First-principles data

When an individual S atom on the (111) surface of Pd is calculated with GGA-PBEsol, the shortest adatom–Pd bond length at the global-minimum site is 2.21 Å, the vertical distance above the outermost atom of the clean surface, at the minimum-energy site is 1.51 Å, the Bader partial charge at the energetically preferred site is -0.12 e, the abs(μ_spin) on the adatom (Hirshfeld, lowest site) is 0.00 Bohr magnetons and the E_hcp − E_fcc is 0.082 eV.